When hexagonal BeN2Zn2 (P6_3/mmc) is calculated with DFT-HSE06, the volume per atom is 10.0 Å^3/atom.

We ran DFT-r2SCAN on monoclinic As2Fe3Ni (Pm) and found that its volume per atom is 13.6 Å^3/atom.

We ran r2SCAN+U+rVV10 on tetragonal Br2Mn (P4_2/nmc) and found that its volume per atom is 30.6 Å^3/atom.

When UReB4 (Pbam) (no spin) is calculated with DFT-r2SCAN, the volume per atom is 10.2 Å^3/atom.